* L12 Pd3Fe, substitutional Ru on the Pd site (RuPd), 1 of 24 replaced: DFT (r2SCAN) (remark: doubtful: the average over energy may be far from the value at the Fermi level itself, and can even change the other way) mean density of states in a window of roughly ±0.4 eV centred on EF 0.731 states/eV per atom, spin polarisation near the Fermi level -39.15 %
* magnesium hafnium sulfide (MgHf4S8) (space group #12), substitutional N on the S site (NS) (site 2 of 3), 1 of 16 replaced: OFR2 mean density of states in a window of roughly ±0.4 eV centred on EF 0.314 states/eV per atom
* iron silicide (Fe3Si) (space group #225), substitutional Ti on the Fe site (TiFe) (next to 4 Fe and 4 Si), 1 of 24 replaced: DFT-PBEsol mean density of states in a window of roughly ±0.4 eV centred on EF 0.823 states/eV per atom, spin polarisation near the Fermi level 15.03 %, total magnetic moment per cell 35.7 Bohr magnetons, largest local magnetic moment (spin contribution) 2.502 Bohr magnetons
* Ru4Pd4Sb3As (space group P-43m): DFT-PBEsol mean density of states in a window of roughly ±0.4 eV centred on EF 0.578 states/eV per atom, arithmetic mean of the Voigt and Reuss shear moduli 53.38 GPa, Young's modulus E in the Hill approximation 145.2 GPa, highest Γ-point phonon frequency of the simulation cell 251.0 cm-1, mixing energy relative to RuPdSb and RuPdAs in the F-43m structure 5.301 meV/atom, νH 0.360
* intermetallic MgNi3 (space group #115), substitutional Pd on the Ni site (PdNi) (12-fold site), dopant: Pd, 5.56%: DFT (r2SCAN) mean density of states in a window of roughly ±0.4 eV centred on EF 1.072 states/eV per atom
* intermetallic ScRhGa5 (space group #123): DFT-PBEsol mean density of states in a window of roughly ±0.4 eV centred on EF 0.304 states/eV per atom
* intermetallic Mn2RhGa (space group #216), neutral vacant Rh site (VRh), 32-atom host supercell: DFT (r2SCAN) (remark: not the ground state) mean density of states in a window of roughly ±0.4 eV centred on EF 0.435 states/eV per atom, spin polarisation near the Fermi level -10.43 %, total magnetic moment per cell 62.41 Bohr magnetons, largest local magnetic moment (spin contribution) 3.920 Bohr magnetons
* intermetallic Ag8In3 (space group #12): r²SCAN+D3(BJ)-ATM mean density of states in a window of roughly ±0.4 eV centred on EF 0.261 states/eV per atom
* LaAlGe (space group P63/mmc), neutral La vacancy (site 2 of 2), 48-atom cell: r²SCAN+SOC mean density of states in a window of roughly ±0.4 eV centred on EF 0.297 states/eV per atom
* intermetallic La3HfBi5 (space group #193): MGGAC mean density of states in a window of roughly ±0.4 eV centred on EF 0.326 states/eV per atom
* zirconium chromium phosphide (ZrCr6P4) (space group #187): HISS mean density of states in a window of roughly ±0.4 eV centred on EF 0.509 states/eV per atom
* Mo2NbSSe5, neutral S-on-Se antisite (SSe) (site 2 of 5) in a sheet, 27-atom host supercell: DFT (r2SCAN) mean density of states in a window of roughly ±0.4 eV centred on EF 0.341 states/eV per atom